Calculated properties

formula, system, method, remark, "equilibrium defect charge at E_F − E_V = 0, referenced to the 4H-SiC valence band [e]", equilibrium charge state at E_F = E_C in 4H-SiC [e]
a C dangling bond (backed by three Si) near the interface of SiO2 on the polar faces of 4H-SiC (model 3), "1.0 Å into the 4H-SiC from interface 2, the C face, (000-1), of 4H-SiC against SiO2", TASK, one site in one model; shallow levels aren't counted, 0.00, -1